DFT results

PBEsol gives Co2PtFe4 (space group I4mm) a mass per unit volume of 10.94 g/cc, an average nearest-neighbor distance ⟨dNN⟩ of 2.440 Å, a cell length a of 2.780 Å, a unit-cell parameter c of 21.07 Å and a mean Fe-site bond distance (CN = 12) of 2.556 Å. PBEsol gives rhombohedral CeNi (space group R3̄m) a mass per unit volume of 9.629 g/cc, an average nearest-neighbor distance ⟨dNN⟩ of 2.866 Å, a cell length a of 2.923 Å, a unit-cell parameter c of 13.90 Å and a d_min(Ni–any atom) of 2.866 Å. r2SCAN gives monoclinic Zn₂CdPb₄STe₆ (space group Cm) a mass per unit volume of 6.758 g/cc, an average nearest-neighbor distance ⟨dNN⟩ of 2.755 Å, a cell length a of 18.36 Å, a cell parameter along the b axis of 4.442 Å, a unit-cell parameter c of 11.58 Å and a β (conventional cell) of 103.3 deg. rVV10 gives NbZrSe2Te2 (space group C2/m) a mass per unit volume of 6.118 g/cc, an average nearest-neighbor distance ⟨dNN⟩ of 2.736 Å, a cell length a of 14.66 Å, a cell parameter along the b axis of 3.750 Å, a unit-cell parameter c of 6.511 Å and a β (conventional cell) of 115.0 deg. r2SCAN predicts that cubic KHgCl₃ (space group Pm3̄m) has a mass per unit volume of 3.929 g/cc, an average nearest-neighbor distance ⟨dNN⟩ of 2.853 Å, a cell length a of 5.269 Å and a mean Cl-site bond distance (CN = 2) of 2.634 Å. r2SCAN gives trigonal TiRu₂MoN₄ (space group P3̄m1) a mass per unit volume of 8.376 g/cc, an average nearest-neighbor distance ⟨dNN⟩ of 2.120 Å, a cell length a of 2.888 Å, a unit-cell parameter c of 11.03 Å and a mean Ti-site bond distance (CN = 6) of 2.058 Å. PBEsol gives trigonal NaCdInCl₆ (space group P312) a mass per unit volume of 3.336 g/cc, an average nearest-neighbor distance ⟨dNN⟩ of 2.573 Å, a cell length a of 6.581 Å, a unit-cell parameter c of 6.142 Å and a mean Na-site bond distance (CN = 6) of 2.852 Å. r2SCAN gives orthorhombic Nb₄CrB₆ (space group Cmmm) a mass per unit volume of 7.022 g/cc, an average nearest-neighbor distance ⟨dNN⟩ of 2.060 Å, a cell length a of 3.123 Å, a cell parameter along the b axis of 22.52 Å, a unit-cell parameter c of 3.285 Å and a mean Cr-site bond distance (CN = 12) of 2.420 Å. r2SCAN predicts that monoclinic LaAg₅Se₄ (space group C2/m) has a mass per unit volume of 6.718 g/cc, an average nearest-neighbor distance ⟨dNN⟩ of 2.687 Å, a cell length a of 8.638 Å, a cell parameter along the b axis of 14.39 Å, a unit-cell parameter c of 4.402 Å and a β (conventional cell) of 116.1 deg. r2SCAN gives triclinic HgGa₂Te₂Se₂ (space group P1) a mass per unit volume of 6.053 g/cc, an average nearest-neighbor distance ⟨dNN⟩ of 2.531 Å, a cell length a of 5.982 Å, a cell parameter along the b axis of 6.056 Å, a unit-cell parameter c of 7.022 Å and a mean Te-site bond distance (CN = 3) of 2.693 Å. r2SCAN predicts that cubic CuGaF₄ (space group P4̄3m) (at a pressure of 4 GPa) has a mass per unit volume of 4.219 g/cc. r2SCAN gives orthorhombic Pt₃Ni₂GeSi₄ (space group Amm2) a mass per unit volume of 10.07 g/cc, an average nearest-neighbor distance ⟨dNN⟩ of 2.442 Å, a cell length a of 2.711 Å, a cell parameter along the b axis of 3.661 Å, a unit-cell parameter c of 29.49 Å and an avg. 1NN shell distance (Pt site) of 2.672 Å. PBEsol predicts that tetragonal LiAlSe₂ (space group I4/mcm) has a mass per unit volume of 3.893 g/cc, an average nearest-neighbor distance ⟨dNN⟩ of 2.580 Å, a cell length a of 7.252 Å, a unit-cell parameter c of 6.225 Å and a mean Li-site bond distance (CN = 10) of 3.090 Å. PBEsol gives trigonal Ce₂ZrO₆ (space group P3̄m1) a mass per unit volume of 6.984 g/cc, a cell length a of 3.758 Å, a unit-cell parameter c of 9.085 Å and a mean Zr-site bond distance (CN = 8) of 2.228 Å. r2SCAN predicts that cubic TiTaWCo (space group F4̄3m) has a mass per unit volume of 13.10 g/cc, an average nearest-neighbor distance ⟨dNN⟩ of 2.688 Å, a cell length a of 6.207 Å and a mean W-site bond distance (CN = 8) of 2.688 Å. rVV10 gives monoclinic HfZrVS₆ (space group Cm) (ferromagnetic (010) planes stacked antiferromagnetically) a mass per unit volume of 4.431 g/cc and an average nearest-neighbor distance ⟨dNN⟩ of 2.478 Å.